compound & functional & shortest film–substrate distance [Å] & interface dipole potential [eV] \\
\hline
PrOBr(001)/ZnGa$_2$O$_4$(100) junction & r2SCAN+rVV10 & 2.40 & -0.103 \\
P6/mmm YSi2(10-10) on Fm-3m NaCl(100) & r2SCAN+rVV10 & 3.05 & 0.464 \\
Fm-3m Rh(100) on Fm-3m MgO(100) & r2SCAN+rVV10 & 2.26 & 1.85 \\
Hf(10-11)/B$_4$C(010) junction & r2SCAN+rVV10 & 2.21 & -0.636 \\